PBEsol run on V2CrB6 (P6/mmm), (10-10) surface, 4.4 Å film finished: electronic density of states near the Fermi level (within about 0.2 eV) = 0.390 states/eV per atom, maximum spin magnetic moment on a single atom = 0.000 μB
r2SCAN-L run on WMoRhAl5 (P4/mmm) finished: electronic density of states near the Fermi level (within about 0.4 eV) = 0.638 states/eV per atom
r2SCAN run on Ru3CaBaO10 (Cm, #8) (remark: doubtful) finished: magnetic moment = 0.14 μB/atom
r2SCAN+D3(BJ)+SOC run on Ga4NP2As (P3m1, #156) finished: electronic density of states near the Fermi level (within about 0.2 eV) = 0.048 states/eV per atom
r2SCAN+D3(BJ)-ATM run on InZnTi4N2 (P-6m2, #187), C on the N site, 1 in 8 finished: electronic density of states near the Fermi level (within about 0.4 eV) = 0.432 states/eV per atom
r2SCAN run on Cr3Ti3CN5 (P3m1, #156), neutral Cr vacancy (site 3 of 3), 48-atom cell, from the pure elements (remark: not the ground state) finished: defect formation energy = 2.59 eV
r2SCAN run on AgIr3Sc4 (R-3m, #166), neutral antisite Ag on the Ir sublattice (14-fold site), 32-atom cell finished: electronic density of states near the Fermi level (within about 0.4 eV) = 0.459 states/eV per atom
r2SCAN run on (1 0 0) Pt3Co8 surface (C2/m, #12), 11.7 Å film finished: electronic density of states near the Fermi level (within about 0.2 eV) = 0.784 states/eV per atom, spin polarization near the Fermi level = -68.96 %, maximum spin magnetic moment on a single atom = 2.179 μB
r2SCAN run on α-zinc phosphide (P42/nmc, #137), vanadium on the Zn site (site 3 of 3), 1 in 24 finished: lattice parameter a = 8.026 Å, unit-cell edge length c = 11.35 Å, average distance from the impurity site to the 3 nearest atoms = 2.461 Å, volumetric strain based on volume per atom = -0.019 %
SOGGA run on PtOF2, sheet finished: electron affinity (EA) = 7.95 eV
r2SCAN run on (1 0 0) Ni2LaGeN surface (Cmcm, #63), 3.7 Å film finished: E_vac − E_F = 3.22 eV
rev-vdW-DF2 run on (1 0 0) CuAg2SbSe4 surface (I-42m, #121), 8.6 Å film finished: computed band-gap energy = 0.00 eV
WC run on Ag2S3 (Fdd2), (100) surface, 12.0 Å film finished: IP = 5.42 eV
PBEsol run on WRh2Cu, (100) film, about 8 Å thick ({110} on the underlying tetragonal axes), with Ag for the outermost Cu finished: avg. NN distance r_NN = 2.576 Å, thickness t measured between outermost atomic centres = 6.375 Å, nearest-neighbour distance from a substitution site to the rest of the slab = 2.812 Å
MS1 run on Hg4ZnSeTe4 (P1, #1) (remark: doubtful: it includes the strain energy of another functional's geometry) finished: mixing energy relative to Zn5SeTe4 and Hg5SeTe4 in the I-4 structure = 3.443 meV atom⁻¹
HSE06+D3 run on MoWS2Te2 (P2/m, #10), sheet, 2 layers finished: computed band-gap energy = 1.49 eV
PBEsol run on ZnMgO2 (P-421m, #113), neutral O vacancy (next to 3 Mg and 1 Zn), 32-atom cell finished: computed widest band gap in the vicinity of the Fermi level = 1.136 eV, computed HOMO-LUMO gap = 1.136 eV; vs lab value: Mg0.5Zn0.5O (alloy): band gap 4.5 eV (film)
TM run on ScMnSi (P4/nmm), (100) surface, 9.4 Å film (remark: doubtful: it includes the strain energy of another functional's geometry) finished: specific surface energy = 2.29 J m-2
HSE06 run on Ga2Ag2S3O (C2, #5) finished: mixing energy relative to AgGaS2 and AgGaO2 in the I-42d structure = 29.29 meV atom⁻¹
r2SCAN run on (1 1 0) Rb3BAs2 surface (C2/c, #15), 13.0 Å film finished: electron affinity (EA) = 1.21 eV
HSE06 run on (1 1 0) Au4Ca3Ge2 surface (C2/m, #12), 8.2 Å film (remark: doubtful: it includes the strain energy of another functional's geometry) finished: specific surface energy = 0.93 J m-2
vdW-DF2 run on (1 0 0) Mo2V5 surface (C2/m, #12), 13.4 Å film finished: electronic density of states near the Fermi level (within about 0.2 eV) = 1.137 states/eV per atom
PET-OMat-S (machine-learned potential) run on PtPd2CoSe6 (R-3, #148) finished: enthalpy of formation = -0.24 eV per atom
r2SCAN run on CoMnSb (Fm-3m, #225), Bi on the Sb site (site 1 of 2), 1 in 8 finished: electronic density of states near the Fermi level (within about 0.4 eV) = 0.422 states/eV per atom, spin polarization near the Fermi level = 20.43 %, cell spin magnetic moment = 35.86 μB, maximum spin magnetic moment on a single atom = 4.136 μB
HSE06 run on BeCd4Te5 (I-4), Se substituting for Te (next to 4 Cd), 1 in 20 finished: computed widest band gap in the vicinity of the Fermi level = 1.948 eV, computed HOMO-LUMO gap = 1.948 eV
HSE06 run on germanium telluride, Se on the Te site in a sheet, 6.25% Se finished: computed widest band gap in the vicinity of the Fermi level = 2.414 eV, computed HOMO-LUMO gap = 2.414 eV
HSE06 run on (0 1 0) ZnHgSSe surface (Pm, #6), 10.1 Å film finished: computed band-gap energy = 2.03 eV
r2SCAN-L run on TiCu8 (I4/mmm), Pt substituting for Cu (next to 10 Cu and 2 Ti), 1 in 24 finished: electronic density of states near the Fermi level (within about 0.4 eV) = 0.620 states/eV per atom
PBEsol run on LaTaN2O (Pbcm), (010) surface, 8.4 Å film finished: electron affinity (EA) = 3.43 eV
HSE06 run on (11-20) Ga3InBP5 surface (R3m, #160), 7.6 Å film finished: computed minimum direct band gap = 1.918 eV
HSE06 run on (10-10) Al3Pd2Sc3Si surface (P-62m, #189), 6.1 Å film (remark: doubtful: it includes the strain energy of another functional's geometry) finished: specific surface energy = 1.62 J m-2
r2SCAN+rVV10 run on Cr5W4 (I4/mmm, #139) finished: electronic density of states near the Fermi level (within about 0.2 eV) = 0.513 states/eV per atom